{"formula": "Fe3W4", "sg": "No. 191", "xc": "DFT-r2SCAN", "W 5d electron count per atom (filled states)": 5.0, "centre of gravity of the occupied W 5d states with respect to the Fermi energy [eV]": -2.98, "Fe 3d electron count per atom (filled states)": 6.7, "centre of gravity of the occupied Fe 3d states with respect to the Fermi energy [eV]": -2.76}
{"formula": "FeK3Rb3Br8", "sg": "No. 12", "xc": "r2SCAN+U+rVV10", "electron effective mass at 2° from the c axis [m0]": 22}
{"formula": "C15H12N4O4", "sg": "No. 2", "xc": "r2SCAN+rVV10", "N 2p electron count per atom (filled states)": 3.7, "occupied N 2p band center relative to the valence band maximum [eV]": -5.42}
{"formula": "ZnAgPdCa", "sg": "No. 160", "xc": "DFT-r2SCAN", "Drude plasma energy ħΩ_p [eV]": 6.29, "Fermi velocity vF (rms) [×10⁵ m/s]": 9.31, "ρ·λ [×10⁻¹⁶ Ω m²]": 12.0, "smallest principal plasma frequency [eV]": 4.89, "maximum Drude plasma frequency [eV]": 6.89, "ρ × λ (best axis) [×10⁻¹⁶ Ω m²]": 10.2}
{"formula": "AgClF2", "sg": "No. 2", "xc": "r2SCAN+rVV10", "Vzz(Ag) [×10²¹ V/m²]": -13.7, "quadrupole asymmetry parameter for silver": 0.74, "Vzz(Cl) [×10²¹ V/m²]": 55.0, "quadrupole asymmetry parameter for chlorine": 0.03, "unsigned quadrupole coupling constant (QCC) of Cl [MHz]": 109, "highest nuclear quadrupole resonance frequency of chlorine [MHz]": 54.3}
{"formula": "NiEuSi2", "sg": "No. 63", "xc": "DFT-r2SCAN", "C44 [GPa]": 84.7, "C55 [GPa]": 57.0, "C66 [GPa]": 77.1}
{"formula": "AuNi3La2Sb4", "sg": "No. 115", "xc": "DFT-r2SCAN", "Drude plasma energy ħΩ_p [eV]": 3.21, "Fermi velocity vF (rms) [×10⁵ m/s]": 4.75, "ρ·λ [×10⁻¹⁶ Ω m²]": 24.6, "smallest principal plasma frequency [eV]": 2.87, "maximum Drude plasma frequency [eV]": 3.36, "ρ × λ (best axis) [×10⁻¹⁶ Ω m²]": 21.7}
{"formula": "AmPaO4", "sg": "No. 123", "xc": "DFT-r2SCAN", "V/N [Å³/atom]": 13.4}
{"formula": "HgLiBr3", "sg": "No. 36", "xc": "r2SCAN+rVV10", "computed smallest direct gap [eV]": 2.20, "computed electronic band gap Eg with SOC included [eV]": 2.12}
{"formula": "MoVTi3", "sg": "No. 11", "xc": "DFT-r2SCAN", "partial DOS of Ti 3d states at EF per eV and Ti atom": 0.95, "partial DOS of V 3d states at EF per eV and V atom": 0.73, "partial DOS of Mo 4d states at EF per eV and Mo atom": 0.54}
{"formula": "SnFeNa2F6", "sg": "No. 1", "xc": "r2SCAN+U", "Fe atomic magnetic moment μ(Fe) [μ_B]": 3.47}
{"formula": "Co2Ni8Zn", "sg": "C2/m", "xc": "DFT-r2SCAN", "nearest-neighbour spacing d(Ni–Ni) [Å]": 2.43, "Co–Ni nearest-neighbor distance [Å]": 2.44, "Ni–Zn nearest-neighbor distance [Å]": 2.49}
{"formula": "La2Rh2Zn", "sg": "C2/c", "xc": "DFT-r2SCAN", "remark": "metallic, and in good metals electrons carry most of the heat", "ratio of bulk to shear moduli (K/G)": 3.74, "speed of sound (longitudinal) [km/s]": 3.75, "transverse speed of sound [km/s]": 1.66, "average acoustic velocity [km/s]": 1.88, "ΘD [K]": 199, "κph,min [W/m·K]": 0.50}
{"formula": "Cr4MoZr", "sg": "No. 216", "xc": "DFT-r2SCAN", "highest spin moment in any atom-centred sphere [μ_B]": 1.00}
{"formula": "Co2UGe2", "sg": "No. 12", "xc": "DFT-r2SCAN", "C11 [GPa]": 200, "C12 [GPa]": 83.8, "C13 [GPa]": 94.5, "C22 [GPa]": 170, "C23 [GPa]": 115, "C33 [GPa]": 198}
{"formula": "Cu2SrF6", "sg": "No. 12", "xc": "r2SCAN+U", "Cu–F nearest-neighbor distance [Å]": 1.90, "Sr–F nearest-neighbor distance [Å]": 2.42}
{"formula": "AgSnO5As", "sg": "No. 15", "xc": "DFT-r2SCAN", "energy spacing of the two uppermost valence bands [eV]": 0.22}
{"formula": "Zn3Mn2Cr4N3", "sg": "No. 15", "xc": "DFT-r2SCAN", "Cr–N nearest-neighbor distance [Å]": 1.98, "Mn–N nearest-neighbor distance [Å]": 2.05, "Mn–Zn nearest-neighbor distance [Å]": 2.66}
{"formula": "Cu2FeGa", "sg": "P4/mmm", "xc": "DFT-r2SCAN", "partial DOS of Cu 3d states at EF per eV and Cu atom": 0.13, "partial DOS of Fe 3d states at EF per eV and Fe atom": 1.37, "partial DOS of Ga 4s states at EF per eV and Ga atom": 0.046, "partial DOS of Ga 4p states at EF per eV and Ga atom": 0.16}
{"formula": "Mn2AsO6", "sg": "No. 136", "xc": "r2SCAN+U", "⟨q_Bader⟩(Mn) [e]": 1.98, "⟨q_Bader⟩(As) [e]": 2.86, "⟨q_Bader⟩(O) [e]": -1.14}
{"formula": "C2H3CdCl2N3S", "sg": "No. 14", "xc": "r2SCAN+rVV10", "C11 [GPa]": 18.2, "C12 [GPa]": 16.1, "C13 [GPa]": 15.7, "C22 [GPa]": 58.9, "C23 [GPa]": 17.5, "C33 [GPa]": 30.4}
{"formula": "GaCu4Ge", "sg": "No. 74", "xc": "DFT-r2SCAN", "width of the hyperbolic frequency range [eV]": 0.00, "average interband contribution to Im(ε) in the 800–2500 nm range": 57}
{"formula": "TcLa3O7", "sg": "No. 63", "xc": "DFT-r2SCAN", "⟨q_Bader⟩(La) [e]": 2.15, "⟨q_Bader⟩(Tc) [e]": 2.32, "⟨q_Bader⟩(O) [e]": -1.26}
{"formula": "K5CuTeS2", "sg": "P4/mmm", "xc": "r2SCAN+rVV10", "electron effective mass in the ab plane [m0]": 0.45, "me*[001] [m0]": 0.41}